Crystal  Space group  Case  Functional  Remark  Result  experiment
MnAs  P63/mmc  started as wurtzite  DFT (PBEsol)  not the ground state  ρ_calc 5.699 g/cm³; mean NN distance 2.439 Å; unit-cell edge length a 4.225 Å; unit cell dimension c 4.895 Å; d_min(Mn–any atom) 2.439 Å  density 6.2 g/cm³ (hexagonal, X-ray diffraction), a = 3.717, c = 5.702 Å (pyrrhotite type, 293 K)
HfTiO4  I-4m2  +1.5% shear strain between [110] and [001]  rSCAN  doubtful  hole eff. mass (directional harmonic avg.) 2.598 m_0  -
trigonal C2SiTi  P3m1, no. 156  uniaxially strained by +3% along [1-100]  DFT (PBE)  -  atomic volume 12.0 A^3/atom  -
orthorhombic CuCrNbO4 (copper chromium niobium oxide)  C2221, no. 20  -  PBE+U  -  unit-cell edge length a 7.732 Å; unit-cell parameter b 9.216 Å; unit cell dimension c 12.57 Å  -
tetragonal KLaTi2O6 (potassium lanthanum titanium oxide)  P4/mmm, no. 123  +1.2% [100]/[001] shear strain  PBE0  -  calculated Eg 4.08 eV  -
CoNiGeSi  Pmm2  -  DFT-LDA  -  Fermi-surface average of vF 3.243 10⁵ m/s  -
trigonal Se  P3221, no. 154  -  r²SCAN+rVV10  doubtful: it relaxed to a cell whose proportions differ from the given one's by over 8%  energy per atom referenced to the C2/m structure -187.6 meV/atom  -
monoclinic MgSnZn2O4 (magnesium tin zinc oxide)  C2/m, no. 12  under 8 GPa pressure  DFT (PBE)  -  calculated minimum direct band gap 1.364 eV  -